Computed values

With HSE06-D3(BJ)//r2SCAN+rVV10, we obtain for the reaction In (second layer) + Ge (top layer) → In (top layer) + Ge (second layer) (direct exchange between the top two layers; the two bonded atoms swap places directly, with no adatom or vacancy to help) on clean Si(001)-2x1, Ge top layer (2.36 nm² simulation cell) (remark: not checked against measurements) an activation barrier of 0.81 eV.
Calculations on ZrCl4 on Si(100)-(2×1) where every dimer carries one OH on one atom and one H on the other, the OH always on the same side of the row (adsorbed as the whole molecule, 0.85 per square nanometre) with RPA@PBEsol//r2SCAN+rVV10 (remark: not checked against measurements) yield an E_ads (negative for stable adsorption) of -1.14 eV.
With r2SCAN+rVV10, we obtain for the reaction Ru(EtCp)2 → C14H17Ru* + H* (by C-H scission; Ru(EtCp)2 = bis(ethylcyclopentadienyl)ruthenium) at a full inhibitor layer of pivalic acid (bound by tBuCOOH → C5H9O2* + ½ H2; 3.4 per nm²), less one molecule per cell, on Cu(111) (clean surface) (1.48 nm² periodic slab model) (remark: the inhibitors move aside, over an unknown barrier) a Bader charge on the reacting C atom in the transition state of -0.24 e and a Bader charge on the reacting H atom in the transition state of -0.02 e.
With ωB97M-V//r2SCAN+rVV10, we obtain for the reaction OH* + ethanedithiol → C2H5S2* + H2O (ethanedithiol = 1,2-ethanedithiol) on amorphous SiO2 with 4.1 OH per 100 Å² of surface (1.45 nm² periodic slab model) (remark: r2SCAN+rVV10 missed its lab check on barriers; one patch of a glass that a learned potential made; the slab has a lower form) a transition-state energy relative to the adsorbed state of 1.82 eV and a transition-state level, with the zero of energy at the separated reactants of 0.94 eV.
With PBEsol on r2SCAN+rVV10 geometries, we obtain for a free-standing (110) film of 6 cation layers cut from tetragonal (P42/nmc) Hf0.5Zr0.5O2 (indexed on a 3.6 × 3.6 × 5.2 Å cell, Hf and Zr in alternate planes, with 1 × (O added as a peroxide) on each face per 26 Å² cell) (remark: not checked against measurements) a bulk energy difference ΔE, parent phase minus monoclinic (P21/c) phase of 106.6 meV per cation.
With HISS, we obtain for a Si dangling bond (backed by two Si and one O) near the interface of HfO2 on Si(001) (0.5 Å into the Si from interface 1, the upper (001) face of Si against HfO2) (remark: one site in one model; the same calculation in HSE06 failed its lab check) a U_eff (q = 0) of 0.94 eV.
With PBE0-D3(BJ)//ωB97X-D3(BJ), we obtain for the gas-phase dissociation SiH3Ph → SiH3 + Ph (remark: not checked against measurements) a D_0 of 3.99 eV.
With PBE0-D3(BJ)/SMD//B3LYP-D4, we obtain for cleavage of the Si–O bond in Si(CH3)3-OSiH3, a molecular model of low-k organosilicate glass, by aqueous NH3 (3 added explicit waters, c(etchant) = 1 mol/L, along the associative path) (remark: this method missed its lab check) a reactant-complex free energy at 25 °C, referenced to the free reactants of 31.4 kJ mol⁻¹, a ΔG_IM relative to the sum of the isolated reactants (adduct intermediate, T = 25 °C) of 78.2 kJ mol⁻¹, a G_rel(TS2) at 25 °C (Si–O bond rupture, isolated reactants = 0) of 109.8 kJ mol⁻¹ and a Gibbs free energy change from the separated reactants to the product complex at 25 °C of 72.6 kJ mol⁻¹.
With DFT-r2SCAN, we obtain for a self-trapped hole center in a-Ga2O3 (peroxide configuration, q = +2) (remark: a learned potential made the glass; not checked against measurements, and a related check on crystals missed) a site-to-site standard deviation of the +2/0 thermodynamic transition level (sites at the valence band edge) of 0.21 eV and a standard deviation σ of the height of the (+2/0) defect transition level above the valence band edge, over sites at the VB top of 0.13 eV.
With r2SCAN ΔSCF on HSE06 geometries, we obtain for a Si atom (bonded to 1 O at 1.68 Å and 3 Si at 2.30 to 2.33 Å; 3.9 Å from the defect's centre; 1.1 Å into the Si from the interface) at a Si vacancy (charge -1; spin moment 1 μB; 1.0 Å into the Si from the interface) in a stack of SiO2 layer on the (110) surface of silicon (remark: atoms' shifts narrowly missed their lab check; one small model of the interface; the mean of any spin-split line; the frozen core made Si's shifts 12% too large in test molecules) a change in the same atom's Si 2p binding energy on introducing the defect of -0.51 eV.
Calculations on the gas-phase ion-pair formation e⁻ + Si(O)HMe → SiHMe⁺ + O⁻ + e⁻ with B2GP-PLYP-D3(BJ)//ωB97X-D3(BJ) (remark: not checked against measurements) yield a thermochemical threshold E_th(0 K) of 13.31 eV.
Calculations on the gas-phase dissociation Al(EtCp)Me → Al(EtCp) + CH3 with PBE0-D3(BJ)//ωB97X-D3(BJ) (remark: not checked against measurements) yield a D_0 of 1.14 eV.
Calculations on a Zn_Al center in alpha-Al2O3 (minimum-energy configuration at every charge state) with DFT-HSE06 (remark: not checked against measurements) yield a V_rel (q = +1, E_F = VBM) of 4.6 Å³ and a relaxation volume at charge +1, Fermi level at the bottom of the conduction band of 12.8 Å³.
Calculations on w-Zn0.833Mg0.167O with a 180° domain wall on (11-20) ((11-20) armchair IDB, one 240-site random-alloy cell) with r2SCAN+rVV10 yield a l_av(Zn), domain interior of 1.969 Å, a l_av(Mg), domain interior of 1.959 Å, a ⟨d(Zn)⟩ at the DW of 1.968 Å and a ⟨d(Mg)⟩ at the DW of 1.956 Å.
With PBEsol with spin-orbit coupling, we obtain for a monolayer of GeSe isostructural with SnS (armchair lattice constant changed by +4%, zigzag unchanged, internal coordinates relaxed from a polar input structure) (remark: not checked against measurements) a valence band maximum relative to the vacuum above (at 0.79 of the way from Γ to X) of -4.521 eV and a CBM energy at 0.80 of the distance from Γ to Y, referenced to the top-surface vacuum level of -3.538 eV.
With r2SCAN+rVV10//rev-vdW-DF2, we obtain for breakdown of AlH(CH3) already adsorbed on Al/Co-terminated CoAl(110) into AlH* and CH3* (remark: the same calculation in rev-vdW-DF2 missed its lab check; the slab's lower magnetic state isn't used) a forward barrier E_a,fwd, referenced to the adsorbed reactant of 1.82 eV.